1. F6LiMnV in #102: r2SCAN+U shifted to the HSE06 gap energy at which direct absorption first reaches 1 per micrometre 4.17 eV, computed onset–gap separation (E_onset − E_gap) 0.58 eV, energy at which direct absorption first reaches 10 per micrometre 6.54 eV, α_dir(589 nm) 0.00 per μm, ideal solar cell efficiency for a 0.5 μm thick absorber with direct absorption only 0.1 %
2. matlockite (lead fluorochloride): r2SCAN shifted to the HSE06 gap with spin–orbit coupling energy at which direct absorption first reaches 1 per micrometre 4.65 eV, computed onset–gap separation (E_onset − E_gap) 0.47 eV, energy at which direct absorption first reaches 10 per micrometre 4.78 eV, α_dir(589 nm) 0.00 per μm, ideal solar cell efficiency for a 0.5 μm thick absorber with direct absorption only 0.0 %